DFT results

clean low-quartz SiO2(0001) terminated by siloxane bridges, band of the antisymmetric Si-O stretch of O bonded to two Si (one mode per cell) at the reacting site after the step SiMe3(NMe2) → SiMe3* + NMe2*, 1.4 nm² cell by DFT-PBEsol (remark: the product may have lower forms) -> bond length averaged over the stretching bonds 1.618 angstrom